clean (10-10) surface of AlN, Si atom (bonded to N and 3 C; one of 2 alike) of intact adsorbed SiMe3(NHSiMe3), coverage 0.59 per nm² by r2SCAN+rVV10 (remark: at best metastable, as a reacted form is lower) => r(Si-N) 1.81 Å, minimum Si–C bond length 1.86 Å, Si-C bond length (max) 1.88 Å, Δz above the uppermost heavy atom of the adsorbate-free surface 3.0 Å